GaPt8 (space group I4/mmm), neutral platinum monovacancy by r²SCAN -> vacancy-induced Δμ_tot 0.00 Bohr magnetons